rVV10 predicts that the neutral iodine vacancy (next to 2 Cd and 1 Sn) in CdSn2I6 in C2/m, monoclinic (27-atom supercell, referenced to the pure elements) (remark: doubtful) has a formation energy of 2.78 eV.

r2SCAN predicts that the neutral iron vacancy (site 2 of 2) in LaFe in P6_3/mmc, hexagonal (32-site supercell, μ_Fe at the Fe-rich limit) (remark: doubtful: it includes the strain energy of another functional's geometry) has a formation energy of 0.30 eV.